First-principles data

[an optimally tuned hybrid with spin-orbit coupling] trigonal K₄SeSCO₃ (P3m1): calculated electronic band gap = 4.93 eV
[r2SCAN+rVV10] orthorhombic MgBeS₂ (magnesium beryllium sulfide) (Pnma): calculated electronic band gap = 3.70 eV
[r2SCAN] Tl2WSe4 (Pnma): calculated electronic band gap = 1.74 eV
[r2SCAN] trigonal Sr-Sn compound SrSn₂ (P3̄m1): calculated electronic band gap = 0.00 eV
[HSE06] PrCuO3 (R-3c) (remark: 4f levels left out): calculated electronic band gap = 1.86 eV
[HSE06] triclinic NiSc₃O₆ (nickel scandium oxide) (P1̄): calculated electronic band gap = 2.25 eV
[r2SCAN+rVV10] hexagonal CuWF₈ (copper tungsten fluoride) (P6₃/mmc): calculated electronic band gap = 0.98 eV
[TASK] triclinic vanadyl phosphate (VPO₅) (P1̄): calculated electronic band gap = 2.14 eV
[PBEsol] Nb2Mn2Al (C2/m): calculated electronic band gap = 0.00 eV
[HSE06] AgIO3 (Pbca): calculated electronic band gap = 3.83 eV; vs experiment: AgIO3 (Pca21): band gap 3.4 eV (approximate value)
[HSE06] Zr3B2P8O24F10 (P-1): calculated electronic band gap = 6.76 eV
[r2SCAN+U] triclinic CuMgV₂O₆ (copper magnesium vanadium oxide) (P1̄): calculated electronic band gap = 0.61 eV
[HSE06] triclinic In₂ZnCuLiTe₅ (P1): calculated electronic band gap = 1.59 eV
[r2SCAN] triclinic Mn₃ScO₆ (manganese scandium oxide) (P1): calculated electronic band gap = 0.58 eV
[r2SCAN] cubic Mn-Ir compound MnIr₇ (Fm3̄m): calculated electronic band gap = 0.00 eV
[HSE06] rhombohedral WCu₆O₆F₆ (R3̄): calculated electronic band gap = 3.58 eV
[HSE06] rhombohedral CsAgF₆ (cesium silver fluoride) (R3̄): calculated electronic band gap = 3.97 eV
[r2SCAN] Ba4IrO7 (C2): calculated electronic band gap = 0.97 eV
[HSE06] tetragonal Li₄Y₃InF₁₆ (lithium yttrium indium fluoride) (P4̄): calculated electronic band gap = 8.25 eV
[r2SCAN+rVV10] tetragonal FeP₃N₆ (P4₃2₁2): calculated electronic band gap = 1.03 eV
[PBEsol] orthorhombic Ti-Mo-Ni compound Ti₄MoNi₃ (Cmcm): calculated electronic band gap = 0.00 eV
[r2SCAN+rVV10] rhombohedral BiAg₂IO₆ (R3): calculated electronic band gap = 2.01 eV
[r2SCAN] monoclinic Zn₃GeO₅ (P2₁/c): calculated electronic band gap = 2.13 eV
[r2SCAN+U] Mn3Au4O8 (P2/m): calculated electronic band gap = 0.00 eV
[HSE06] orthorhombic CaCrSb (calcium chromium antimonide) (Pnma): calculated electronic band gap = 0.59 eV
[HSE06] Mn3WO6 (R-3): calculated electronic band gap = 3.04 eV
[HSE06] MnMo2O7 (C2/c): calculated electronic band gap = 3.05 eV
[r2SCAN] cubic Co-Ni-Cu compound CoNi₂Cu (Fm3̄m): calculated electronic band gap = 0.00 eV
[r2SCAN] ZrTi2 (P6/mmm): calculated electronic band gap = 0.00 eV
[r2SCAN] triclinic Ni₅B₃ (nickel boride) (P1̄): calculated electronic band gap = 0.00 eV
[HSE06] tetragonal Rb₂TlInO₄ (rubidium thallium indium oxide) (I4̄): calculated electronic band gap = 2.34 eV
[HSE06] rhombohedral MgMoN₂ (magnesium molybdenum nitride) (R3m): calculated electronic band gap = 1.36 eV